KTlPdClBr3 (Pm) was studied in r2SCAN+SOC, where its mixing enthalpy with respect to Amm2 Tl2PdClBr3 and Amm2 K2PdClBr3 equals 0.989 meV/atom.